| crystal | system | functional | remark | E_seg relative to a substitutional site in bulk Cu (negative if bound) [eV] |
|---|---|---|---|---|
| Ru impurity in the Σ27 (115)/[1-10] symmetrical tilt grain boundary of fcc Cu | replacing copper 2.0 Å from the grain-boundary plane, one solute atom for every 1.00 nm² | r2SCAN meta-GGA | this method missed its lab check | 0.00 |